crystal & symmetry & case & method & formation energy [eV] \\
\hline
monoclinic AlPt$_{6}$Co$_{3}$Nb$_{20}$ & Pm & neutral Co vacancy, Co-rich & DFT (r2SCAN) & 2.20 \\
monoclinic Zn$_{14}$Ni$_{2}$Si$_{17}$P$_{31}$ & P2 & neutral Zn vacancy, Zn-rich & DFT (r2SCAN) & 3.03 \\
monoclinic Zr$_{6}$Hf$_{6}$Mg$_{2}$CaLi$_{18}$N$_{24}$ & C2/m & neutral N vacancy, N-rich & DFT (r2SCAN) & 4.28 \\
orthorhombic Mo$_{3}$Al$_{2}$O$_{12}$ & - & neutral O vacancy, O-rich & hybrid DFT (HSE06) & 4.81 \\